Calculated properties

Calculations on Co2YSi2 in I4/mmm (elements: metals) with r²SCAN yield a minimum site-exchange energy of two unlike atoms of 2.77 eV.